Computed values

crystal, case, functional, remark, result
single Ag atom adsorbed on Si(111) with a monolayer of Cl (one atop each top-layer Si atom), -, transition-state theory on r2SCAN+rVV10, "this method missed its lab check on barriers; may depend on the cell and k-mesh; only a scale, as the barrier is under 3 kT", rate per path of hopping in the easiest direction (400 °C) 1.7e+11 s⁻¹
α-cristobalite SiO2(101) with 4.9 single silanols per nm², "band of the O-H stretch of weakly hydrogen-bonded OH bonded to Si (the higher in wavenumber of 2 such; 2 modes per cell) at the reacting site before the step Mo(CO)6 → Mo(CO)5* + CO, 1.6 nm² cell", PBEsol, "not checked against measurements; rough, from few k-points", "infrared intensity (per cell, summed over both in-plane directions) 810 km/mol"